At the r²SCAN+rVV10 level, an Rh(111) substrate with a pseudomorphic Ru coating (3 monolayers) (remark: the slab's magnetism may be an artefact) shows a vacuum level relative to the Fermi level of 5.13 eV, a nearest-neighbor distance from the first layer to substrate Rh of 2.66 angstrom, a mean Bader charge per first-layer atom of 0.06 e, a surface-layer spin moment per atom, magnitude, from Hirshfeld analysis of 0.00 μB and a d-band center of the topmost atomic layer (EF = 0) of -1.61 eV. At the rev-vdW-DF2 level, CHC* on Pt(111) (1.29 nm² cell) shows a work function Φ at 0.8 nm⁻² of 5.60 eV and a mean net charge per adsorbate from Bader analysis, coverage 0.8 per nm² of -0.24 e. According to r²SCAN+rVV10, single K atom on freestanding graphene with a H-terminated four-atom hole (one C and its three neighbours), one H on each of 6 rim atoms (where it lands, in a periodic sheet of 74 atoms) has a work function of the atom-bearing side of 3.24 eV. At the rev-vdW-DF2 level, CH3O adsorbed on Al/Co-terminated CoAl(110) (0.91 nm² cell) (remark: the surface itself rearranges; the program warned about an electronic state) shows a work function Φ at 12.1 nm⁻² of 2.93 eV and a mean net charge per adsorbate from Bader analysis, coverage 12.1 per nm² of -0.84 e. At the rev-vdW-DF2 level, layer of Mo adatoms on the Si-terminated (112) surface of tetragonal MoSi2 (1.24 nm² cell) (remark: the surface itself rearranges; lies above a mixture of thinner and denser layers in rev-vdW-DF2; may be far too high, as forms that rebuild the surface were set aside) shows a work function Φ at 14.5 nm⁻² of 4.26 eV and a mean net charge per adsorbate from Bader analysis, coverage 14.5 per nm² of 0.07 e. At the RPBE on rescaled r²SCAN geometries level, a free-standing 0.73 nm thick (111) film of W in Im-3m (8 atomic layers) (remark: this method missed its lab check on elements' work functions) shows a workfunction ϕ of 4.13 eV. According to rev-vdW-DF2, OH adsorbed on N/Ti-terminated TiN(100) (1.07 nm² cell) has a work function Φ at 0.9 nm⁻² of 3.42 eV, a mean net charge per adsorbate from Bader analysis, coverage 0.9 per nm² of -0.60 e, a work function Φ at 3.7 nm⁻² of 4.47 eV, a mean net charge per adsorbate from Bader analysis, coverage 3.7 per nm² of -0.55 e, a work function Φ at 5.6 nm⁻² of 4.80 eV and a mean net charge per adsorbate from Bader analysis, coverage 5.6 per nm² of -0.54 e. According to DFT (r2SCAN), a free-standing 0.96 nm diameter [110] nanowire of NbAs in I41md (20 atoms per repeat, as Nb10As10) (remark: this method missed its lab check on elements' work functions; partly reconstructed from the ideal cut) has a workfunction ϕ of 4.18 eV. According to rev-vdW-DF2, one silver atom on an unsupported 1H-phase TaS2 monolayer with one sulfur vacancy on the upper side (where it lands from above, in a periodic sheet of 47 atoms) has a work function of the atom-bearing side of 5.80 eV. According to RPBE//r²SCAN+rVV10, initially bare Cu(100), after adsorbing 3.9 I per nm² (1.01 nm² cell) (remark: r2SCAN+rVV10 missed its lab check on level shifts) has a vacuum level relative to the Fermi level of 4.25 eV and a Δφ vs. the unmodified surface of -0.09 eV. According to PBEsol on rescaled r²SCAN geometries, a freestanding 1.16 nm thick membrane with (100) surface orientation, made of Ta in Im-3m (7 atomic layers) (remark: this method missed its lab check on elements' work functions) has a workfunction ϕ of 3.90 eV. At the rev-vdW-DF2//r²SCAN+rVV10 level, Cl-covered Mo(100) at a coverage of 20.2 Cl atoms/nm², starting from the clean surface (0.79 nm² cell) (remark: a rebuilt layer, which a real surface needn't reach; its electronic state is in doubt; r2SCAN+rVV10 missed its lab check on level shifts; r2SCAN+rVV10's magnetism here may be an artefact) shows a vacuum level relative to the Fermi level of 5.34 eV and a Δφ vs. the unmodified surface of 0.98 eV.